Computed values

Nb4Mn8AlSn3 [Pm-3m], (310) surface
functional: r2SCAN+rVV10
γ_surf: 1.9 J/m²